First-principles data

When an As dangling bond (backed by one As, one Ga and one In) with added Cl near the interface of Al2O3 on As-terminated In0.5Ga0.5As(001) (depth 1.3 Å in In0.5Ga0.5As from interface 2, between its lower As-terminated (001) face and Al2O3) is calculated with HSE06 (remark: one site in one model; the passivant also bonds to other atoms), the integrated spin density in charge state +1 is 1 Bohr magnetons, the shortest bond distance from the Cl atom, to a neighbouring As, charge state +1 is 2.356 angstrom, the IAO charge of the Cl atom, charge state +1 is -0.19 e and the Hirshfeld spin moment of the As atom carrying the most spin, charge state +1 is 0.73 Bohr magnetons.
When a C vacancy with added H near the interface of nitrided SiO2 on the polar faces of 4H-SiC (depth 3.8 Å into 4H-SiC measured from interface 1, the (0001) Si face of 4H-SiC facing nitrided SiO2) is calculated with HSE06 (remark: one site in one model), the integrated spin density in charge state +1 is 0.00 Bohr magnetons, the shortest bond distance from the H atom, to a neighbouring Si, charge state +1 is 1.452 angstrom and the IAO charge of the H atom, charge state +1 is -0.17 e.
We ran HSE06 on Hf on Si's site near the interface of monoclinic HfO2(001) on amorphous SiO2 (0.9 Å from interface 2 in a-SiO2, coordinated by 4 O) (remark: one site in one model) and found that its integrated spin density in charge state -1 is 1 Bohr magnetons, its shortest bond distance from the Hf atom, to a neighbouring O, charge state -1 is 1.976 angstrom, its IAO charge of the Hf atom, charge state -1 is 1.29 e and its Hirshfeld spin moment of the Hf atom carrying the most spin, charge state -1 is 0.52 Bohr magnetons.
We ran HSE06 on a Si dangling bond (backed by two O and one Si) with Al in place of the Si near the interface of SiO2 on Si(110) (1.4 Å from interface 1 on the amorphous SiO2 side) (remark: one site in one model) and found that its integrated spin density in charge state 0 is 0.00 Bohr magnetons, its shortest bond distance from the Al atom, to a neighbouring O, charge state 0 is 1.686 angstrom and its IAO charge of the Al atom, charge state 0 is 1.16 e.